Computed values

Formula  Symmetry  expt.  Method  Result
Sc₂HfN₃  Immm  -  DFT (PBEsol)  mass density 7.68 g cm⁻³; energy above the convex hull of competing phases -4 meV per atom; DOS at EF 0.18 per eV per atom
GeSiO₄  I-4  -  r2SCAN meta-GGA  mass density 2.98 g cm⁻³; energy above the convex hull of competing phases 50 meV per atom; atomisation energy per atom 5.69 eV/atom
Ag₂SiO₃  P2₁2₁2₁  density = 6070 kg/m³ (orthorhombic)  r2SCAN meta-GGA  mass density 6.01 g cm⁻³; energy above the convex hull of competing phases 13 meV per atom; atomisation energy per atom 4.73 eV/atom
Zn2TeS  I-42d  -  r2SCAN meta-GGA  mass density 5.09 g cm⁻³; energy above the convex hull of competing phases 39 meV per atom; atomisation energy per atom 2.78 eV/atom
Cu2CdIn2Se5  C2221  -  r2SCAN meta-GGA  mass density 5.65 g cm⁻³; energy above the convex hull of competing phases 5 meV per atom; atomisation energy per atom 3.22 eV/atom
RaMn₂O(AsO₄)₂  C2  -  r²SCAN+U  mass density 4.99 g cm⁻³; energy above the convex hull of competing phases 23 meV per atom
Mg₂Au  I4/mcm  -  r2SCAN meta-GGA  mass density 6.81 g cm⁻³; energy above the convex hull of competing phases 63 meV per atom; atomisation energy per atom 2.73 eV/atom; DOS at EF 0.31 per eV per atom
Co₂ZrAl  Fm-3m  -  r2SCAN meta-GGA  mass density 6.98 g cm⁻³; energy above the convex hull of competing phases -86 meV per atom; atomisation energy per atom 5.20 eV/atom; DOS at EF 0.24 per eV per atom
TlY₅Te₄  I4/m  -  r2SCAN meta-GGA  mass density 6.50 g cm⁻³; energy above the convex hull of competing phases -7 meV per atom; atomisation energy per atom 4.56 eV/atom; DOS at EF 0.38 per eV per atom
MnNiAl  P6₃/mmc  -  r2SCAN meta-GGA  mass density 6.01 g cm⁻³; energy above the convex hull of competing phases 25 meV per atom; atomisation energy per atom 4.26 eV/atom; DOS at EF 0.41 per eV per atom
Sr3Mg7Ga4  C2/m  -  r2SCAN meta-GGA  mass density 3.37 g cm⁻³; energy above the convex hull of competing phases 18 meV per atom; atomisation energy per atom 2.34 eV/atom; DOS at EF 0.47 per eV per atom
Li2Pd3Au7  Fmmm  -  r2SCAN meta-GGA  mass density 14.69 g cm⁻³; energy above the convex hull of competing phases 28 meV per atom; atomisation energy per atom 3.56 eV/atom; DOS at EF 0.30 per eV per atom